According to HSE06 hybrid DFT, tetragonal Ta-Co compound Ta2Co (I4/mcm) (-3% biaxial strain parallel to (001)) has a DOS within ~0.2 eV of E_F of 0.616 states/eV per atom, an E_strain of 44.16 meV atom⁻¹ and a direction-averaged in-plane stress σ_ip (positive for tension) of -16.11 GPa. At the OFR2 level, tetragonal Fe-Co-Ni compound FeCoNi2 (P4/mmm) (under biaxial strain of +2% in the (001) plane, other dimensions fixed) shows a DOS within ~0.2 eV of E_F of 0.600 states/eV per atom, an average electron speed at the Fermi level of 3.805 10⁵ m/s, a spin polarization near the Fermi level of -49.73 %, a highest spin moment of any atom of 2.847 μB, an E_strain of 11.44 meV atom⁻¹ and a direction-averaged in-plane stress σ_ip (positive for tension) of 8.985 GPa. According to r2SCAN meta-GGA, tetragonal europium boride EuB2 (I4/mmm) (remark: not the ground state) has a DOS within ~0.2 eV of E_F of 0.945 states/eV per atom, an average electron speed at the Fermi level of 3.161 10⁵ m/s, a spin polarization near the Fermi level of 42.87 %, a second-order elastic constant C11 of 101.8 GPa, a second-order elastic constant C12 of 43.30 GPa and a second-order elastic constant C13 of -3.82 GPa. At the r2SCAN+D3(BJ) level, tetragonal Mg-W-Cu compound Mg2WCu3 (P4/mmm) shows a DOS within ~0.2 eV of E_F of 0.379 states/eV per atom. At the vdW-DF2 level, cubic manganese ruthenium rhodium germanide MnRuRhGe (F-43m) shows a DOS within ~0.2 eV of E_F of 0.681 states/eV per atom, an average electron speed at the Fermi level of 2.085 10⁵ m/s, a spin polarization near the Fermi level of 92.12 % and a highest spin moment of any atom of 3.376 μB. According to HSE06 hybrid DFT, tetragonal W-Ir-Pt compound W2IrPt (P4/mmm) (remark: doubtful) has a DOS within ~0.2 eV of E_F of 0.363 states/eV per atom and an average electron speed at the Fermi level of 6.805 10⁵ m/s. At the LDA (VWN) level, NiAlAs (F-43m) (on the lattice of NiAlP) shows a DOS within ~0.2 eV of E_F of 0.204 states/eV per atom, an average electron speed at the Fermi level of 5.866 10⁵ m/s and a highest spin moment of any atom of 0.000 μB. According to r2SCAN meta-GGA, tetragonal Ti2Si2TeSe (P4mm) (remark: doubtful: it relaxed to a cell whose proportions differ from the given one's by over 8%) has a DOS within ~0.2 eV of E_F of 0.265 states/eV per atom, a G_VRH of 41.77 GPa, an isotropic Young's modulus in the Voigt–Reuss–Hill (VRH) scheme of 98.08 GPa, a second-order elastic constant C11 of 217.1 GPa, a second-order elastic constant C12 of 53.65 GPa and a second-order elastic constant C13 of 23.10 GPa. According to DFT (PBEsol), tetragonal Sc-Ni-Ag compound Sc2NiAg (P4/mmm) has a DOS within ~0.2 eV of E_F of 0.774 states/eV per atom and an average electron speed at the Fermi level of 4.401 10⁵ m/s. According to DFT (PBEsol), tetragonal Ta-Ru-Ni-Cu compound TaRuNiCu (I-4m2) has a DOS within ~0.2 eV of E_F of 0.621 states/eV per atom, an average electron speed at the Fermi level of 3.815 10⁵ m/s, a G_VRH of 81.86 GPa, an isotropic Young's modulus in the Voigt–Reuss–Hill (VRH) scheme of 220.7 GPa, a second-order elastic constant C11 of 295.0 GPa and a second-order elastic constant C12 of 196.8 GPa. At the DFT-LDA level, tetragonal Ca-Sc-Pt-Zn compound CaScPt2Zn (I-4m2) shows a DOS within ~0.2 eV of E_F of 0.487 states/eV per atom. According to vdW-DF3-opt2, monoclinic Ca2HfZrSbP3 (Pm) (-0.5% biaxial strain parallel to (001)) has a DOS within ~0.2 eV of E_F of 0.184 states/eV per atom.